Compound, System, Theory, Remark, Result
Ge at the coincidence interface of Cu(111) with Ti-terminated TiN(111), "substituting on the most open Cu site, one solute atom per 0.66 nm², matched at 4:3 surface cells, rotated by 30°, TiN strained by -2.4% and -2.4%", r²SCAN, "not checked against measurements; an idealized interface, with no sites tried inside the TiN", energy change on moving the solute from a substitutional site in bulk Cu to the segregation site -0.39 eV
Ca at the Σ3 (111)[1-10] symmetric tilt grain boundary in fcc Cu, "substituting for Cu on the boundary plane, one solute atom per 0.66 nm²", r²SCAN, this method missed its lab check, energy change on moving the solute from a substitutional site in bulk Cu to the segregation site 0.05 eV
Re segregant at the Ta-terminated Cu(111)/WC-type TaN(0001) coincidence interface, "substituting at the Cu site of greatest compression, areal density one solute per 0.66 nm², 4:3 cell matching, rotation angle 30°, TaN in-plane strains of -0.6% and -0.6%", r²SCAN, "not checked against measurements; an idealized interface, with no sites tried inside the TaN", energy change on moving the solute from a substitutional site in bulk Cu to the segregation site -0.25 eV
"Nb at the Cu(111)‖3C-SiC(111) coincidence interface, SiC being Si-terminated", "solute on an Cu site 1.0 Å from the interface, one per 0.72 nm², 13:9 cell match, 13.9° rotation, SiC strain -1.4% and -1.4%", r²SCAN, "not checked against measurements; an idealized interface, with no sites tried inside the SiC", energy change on moving the solute from a substitutional site in bulk Cu to the segregation site -1.22 eV
chlorine at the coincidence-lattice interface between the (111) face of Cu and the (110) face of Mo, "A = 1.11 nm² per solute, coincidence lattice of 10:8 surface meshes, azimuthal rotation 5.3°, Mo strained by 0.3% and -1.7%", r²SCAN, "not checked against measurements; an idealized interface, with no sites tried inside the Mo", "lowest segregation energy, referenced to a substitutional site in bulk Cu (negative values favour segregation) -0.46 eV"
Ga at the coincidence interface of Cu(111) with Ta-terminated trigonal Ta2N(0001), "one solute atom per 0.72 nm², matched at 13:9 surface cells, rotated by 13.9°, Ta2N strained by -1.2% and -1.2%", GGA-PBEsol, "not checked against measurements; an idealized interface, with no sites tried inside the Ta2N", "lowest segregation energy, referenced to a substitutional site in bulk Cu (negative values favour segregation) -0.13 eV"